## bare Cu(111), surface Cu atom (bonded to 9 Cu, and to O of the adsorbate; 0.1 Å above the adsorbate-free surface's top heavy atom) beside intact adsorbed acetylacetone (enol), coverage 1.14 per nm²
r2SCAN on r2SCAN+rVV10 geometries results
ground-state partial charge on Cu from Bader analysis: 0.13 e
Q_Bader of Cu (final state, incl. core-hole charge): 0.62 e